Computed values

Q: What does r2SCAN-D4//ωB97X-D3(BJ) give for gaseous OsH2 (name: osmium dihydride) (remark: the singlet is spin-contaminated, so the true gap is probably about twice this)?
A: The E(singlet) − E(triplet) is 0.31 eV.

Q: What does r2SCAN+rVV10 + harmonic transition-state theory on rescaled rev-vdW-DF2 geometries and vibrations give for outward diffusion of H at the Si-terminated C54-TiSi2(111) surface (axes a < b < c, the most weakly bound atom of an adsorbed layer of 10.3 H atoms/nm² (7 per cell), with the others left on the surface, from its most stable site up to 2.15 Å deep to that on the surface, no tunneling) (remark: not checked against measurements; the clean surface is partly reconstructed; the shallow and deep sites lie at nearly one depth; the layer reconstructs the surface, and other reconstructions may be lower)?
A: The log10 of the rate coefficient in 1/s at 200 °C is 8.2, the log10 of the rate coefficient in 1/s at 300 °C is 9.1 and the log10 of the rate coefficient in 1/s at 400 °C is 9.7.

Task: estimate the rev-vdW-DF2 result for the decomposition of chemisorbed or physisorbed AlF2I to surface-bound AlFI and F on Al/Ir-terminated IrAl(110).
Answer: transition-state Al–F bond length for the bond being broken 2.94 Å, TS imaginary mode frequency with a frozen slab (absolute value) 102 cm-1, total net Bader charge of the adsorbed species in the TS geometry -0.43 e and zero-point energy contribution to the forward activation barrier -0.02 eV

Q: What does RPBE on rescaled r2SCAN geometries give for a free-standing 1.21 nm thick (110) film of Rh [Fm-3m] (9 atomic layers, with 9.8 O atoms/nm² adsorbed in an ordered layer on the top face) (remark: functionals differ widely on its moments)?
A: The maximum atomic magnetic moment is 0.00 μ_B.